Calculated properties

rev-vdW-DF2 run on Hf4GeC2P (P-6m2), (11-20) facet, 8.3 Å thick layer finished: work function φ = 3.8 eV
HSE run on SrMgPd2 (R-3m) (remark: doubtful: it includes the strain energy of another functional's geometry) finished: E_form = -0.7 eV per atom
HSE run on Sc4RuCu2Zn (R-3m), Cu_Ru⁰, 32-atom supercell, elemental reference states (remark: doubtful: it includes the strain energy of another functional's geometry) finished: E_f = 1.1 eV
GGA-PBEsol run on MnFe7Pt3Ni3 (P4mm) finished: unit-cell edge length a = 2.617 Å, c-axis lattice parameter = 24.86 Å
BEEF-vdW run on Ni2AuAgSn4 (C2/m) finished: E_form = -0.1 eV per atom
HSE run on BaSr2Zn (P4mm), V_Zn⁰, 32-atom supercell, elemental reference states (remark: doubtful: it includes the strain energy of another functional's geometry) finished: E_f = 0.6 eV
revTPSS run on Zn2SnS4 (P-42m) finished: optical transition energy (median) = 5.711 eV
LDA run on W3Mo2Ni (Amm2), (010) facet, 9.7 Å thick layer finished: DOS within ~0.2 eV of E_F = 0.944 states/eV per atom
r²SCAN run on cubic BaSnO3 (Pm-3m), neutral Ba interstitial, 40-atom cell finished: maximum host-atom displacement = 0.641 Å
SCAN+rVV10 run on Fr2LuAgBr6 (I4/mmm), Cl_Br, site fraction 1/18 (remark: doubtful: it includes the strain energy of another functional's geometry) finished: substitution energy E_sub = -0.4 eV
HSE run on RuRhCoAl (P3m1), (11-20) facet, 8.2 Å thick layer finished: DOS within ~0.2 eV of E_F = 0.327 states/eV per atom, spin polarisation near the Fermi level = -7.52 %, largest on-site spin moment = 2.385 Bohr magnetons
HISS run on Pt3In2Sb (Cmcm), (010) facet, 10.6 Å thick layer finished: calculated E_gap = 0.0 eV